Computed values

crystal & system & theory & remark & ionization potential [eV] \\
\hline
Ga₅SbSe₉ & freestanding sheet & LAK & doubtful & 5.94 \\
Sb4S3Te3 & sheet, +2% biaxial strain in its plane & LAK & doubtful & 6.17 \\
WTe2 & sheet & DFT-r2SCAN & - & 4.86 \\
ZrSn₃S₈ & freestanding sheet, under an in-plane biaxial strain of +2.4% & DFT-PBEsol & - & 6.71 \\
TiSn₂S₆ & freestanding sheet & DFT-PBE & - & 6.44 \\
boron nitride (BN) & freestanding sheet, under an in-plane biaxial strain of +1% & DFT-PBEsol & - & 5.93 \\
germanium(II) oxide (GeO) & freestanding sheet & DFT-PBEsol & - & 5.59 \\
molybdenum(IV) sulfide (MoS₂) & freestanding sheet & RPBE & - & 5.84 \\
InSbTe₃ & freestanding sheet, under an in-plane biaxial strain of +1% & DFT-PBE & doubtful & 4.89 \\
Sc₂Sb₂SeS₂Te₃ & freestanding sheet & DFT-PBE & - & 5.37 \\
InGaTe₂ & freestanding sheet & DFT (LDA) & doubtful & 5.49 \\
GeSb2Se4 & sheet & rev-vdW-DF2 & doubtful & 5.81 \\
MoSSe & freestanding sheet, under an in-plane biaxial strain of +1% & DFT-PBEsol & doubtful & 5.32 \\
Sb2Se3 & sheet, +2% biaxial strain in its plane & DFT-PBEsol & - & 5.23 \\
In2TeSe & sheet & DFT-PBEsol & doubtful & 5.32 \\
lead(II) selenide (PbSe) & freestanding sheet & DFT-PBE & - & 4.49 \\
CdPb5O6 & sheet & DFT-PBEsol & - & 4.58 \\
In₃GaS₄ & freestanding sheet, at the lattice parameters of In₃GaSe₄ & HSE06@PBE & doubtful & 6.66 \\
BiBr3 & sheet & optB88-vdW & - & 7.53 \\
indium(II) telluride (InTe) & freestanding sheet, under an in-plane biaxial strain of +0.5% & DFT-HSE06 & - & 5.80 \\
HfSe2 & sheet & DFT-PBE & - & 5.58 \\
stannous oxide (SnO) & freestanding sheet, +4% uniaxial strain along the shortest lattice vector & PBE+D3(BJ) & - & 5.36 \\
Sb2SeTe2 & sheet & DFT-HSE06 & - & 5.30 \\
ZrS2 & sheet, -0.75% biaxial strain in its plane & DFT-PBEsol & - & 6.31 \\